Computed values

α-quartz SiO$_2$ (No. 154), sulfur incorporated on the oxygen sublattice next to a hydrogen interstitial defect, net spin 0 μB at charge +1 and 1 μB at charge 0, in a metastable form at charge 0
functional: DFT-HSE06
remark: one charge is never the lowest (negative U); one vibration describes it poorly; such values missed their lab check
Huang-Rhys parameter for charge state +1, from the relaxed geometry of charge state 0: 51
ħω_eff, charge state q = +1, along the +1/0 configuration coordinate: 84 meV
ħω_eff, charge state q = 0, along the +1/0 configuration coordinate: 49 meV
free-to-bound emission linewidth at 0 K (hole capture in charge state 0): 0.95 eV